Computed values

Calculations on BaZn2Si [R-3m] (on the lattice of BaCu2Si) with PBEsol yield an average DOS within approximately ±0.2 eV of the Fermi level of 0.538 states/eV per atom, an average Fermi velocity of 5.091 10⁵ m/s, a direction-averaged ωp of 4.834 eV, an in-plane Drude plasma frequency of 5.033 eV, a bare c-axis plasma frequency ωp,c of 4.408 eV and a ρ0λ averaged over transport directions of 13.17 10⁻¹⁶ Ω m².
With HSE06, we obtain for breithauptite (nickel monoantimonide) [#194] an average DOS within approximately ±0.2 eV of the Fermi level of 0.295 states/eV per atom and an average Fermi velocity of 9.158 10⁵ m/s.
Calculations on cubic GaAgYCa [#216] with vdW-DF-C09 yield an E_f of -0.49 eV atom⁻¹.
Calculations on tetragonal B2CSe [#122] with PBEsol yield a bulk modulus K of 200 GPa.
Calculations on monoclinic CuMnNi2 [#15] with HISS (remark: not the ground state; doubtful: the cell and its end members may not have kept one structure) yield a ΔE_mix vs. Pmmn NiCu and Pmmn NiMn of -1012 meV/atom.
With PBEsol, we obtain for trigonal Sn7Ge3PbSi [#156] an E_f of 0.10 eV atom⁻¹.
With LDA, we obtain for cubic SnRuNb6 [#200] an E_f of -0.19 eV atom⁻¹.
With PBEsol, we obtain for rhombohedral ordered Sn0.5Ge0.4Si0.1 [#160] a softest optical mode frequency at q = 0 (negative if unstable) of 27.59 cm-1.
Calculations on Sc2AsSe [P4/mmm] with HSE06 yield a volume per atom of 20.2 Å³ per atom.
Calculations on orthorhombic SnPbSeS [#25] with vdW-DF2 yield an E_f of -0.62 eV atom⁻¹.
Calculations on Ag2ZnSiSe4 [Pmn21] with PET-OMat-S+D3(BJ) (machine-learned potential) yield a Debye characteristic temperature from elastic data of 202.9 K.
With TM, we obtain for WNb2 [P-1] a calculated VBM–CBM gap of 0.00 eV.
With PBEsol, we obtain for orthorhombic LaGeN2F [#63] (uniaxial [100] strain of -0.8%) a softest optical mode frequency at q = 0 (negative if unstable) of -33.15 cm-1.
Calculations on cubic TiCu3LiS4 [#215] with r²SCAN yield a CBM effective mass of 1.57 m_0.
Calculations on monoclinic Zn2CdSSe2 [#8] with rev-vdW-DF2 yield an E_f of -0.71 eV atom⁻¹.
With HISS, we obtain for hexagonal Zn2Au3Sr [#191] an average DOS within approximately ±0.2 eV of the Fermi level of 0.320 states/eV per atom.